With PBE0@PBE, we obtain for Ge3SiO8 (Cmmm) (+1.5% biaxial strain in the (100) plane) a calculated lowest direct bandgap of 4.061 eV.

Calculations on AuCrTe₂ (#164) with r2SCAN yield a net spin moment of 0.0 μB/atom.

With PBE, we obtain for NaH (Fm-3m) (-2.25% biaxial strain in the (001) plane, other dimensions held) a calculated lowest direct bandgap of 4.543 eV.

Calculations on Ge3N4 (I-43d) with PBE yield a mean atomic volume of 12 Å³ per atom.

With PBE+D3(BJ), we obtain for Re2SSe3 (P3m1) a mean atomic volume of 18 Å³ per atom.

With PBE, we obtain for HfSiN (#65) a mean atomic volume of 14 Å³ per atom.

Calculations on ordered Si₀.₅Ge₀.₃Sn₀.₂ (#160) with LDA yield a mean atomic volume of 23 Å³ per atom.

With PW91, we obtain for Na2HgO2 (I4/mmm) (+1.6% biaxial strain in the (001) plane) a calculated lowest direct bandgap of 1.902 eV.